## YAlSi in #109, Si_{Al}^{0} defect, 30-atom cell
HISS results
density of electronic states g(E) within roughly 0.4 eV on either side of the Fermi level: 0.250 states/eV per atom

## Cd5Pb3Sn2Se4Te6 in #5
HSE06 results
remark: doubtful: it includes the strain energy of another functional's geometry
ΔE_mix vs. Imm2 Pb4SnSe2Te3 and Imm2 Cd4SnSe2Te3: 16.09 meV/atom

## ordered Zr0.75Ti0.25As in #156, V_{Ti}^{0} defect, 32-atom cell
PBEsol results
density of electronic states g(E) within roughly 0.4 eV on either side of the Fermi level: 0.425 states/eV per atom

## Sr2AuCu3Sn4 in #21, Ba_{Sr} defect, 1 in 6
PBEsol results
density of electronic states g(E) within roughly 0.4 eV on either side of the Fermi level: 0.409 states/eV per atom

## LaInPo2 in #38
HSE06 results
calculated E_g^dir: 0.385 eV

## perovskite manganese metatitanate
PBEsol+DMFT results
remark: not the ground state
largest screened d-shell local moment in the paramagnetic phase: 4.833 μB
max. d-shell μ_inst: 4.850 μB

## Sc2In3AlN6 in #10
r2SCAN results
lattice parameter a: 5.546 Å
b-axis lattice constant: 3.199 Å
cell parameter along the c axis: 7.830 Å

## CuAuSn in I4/mmm
MACE-MPA-0 (machine-learned potential) results
volume per atom: 18.9 Å3/atom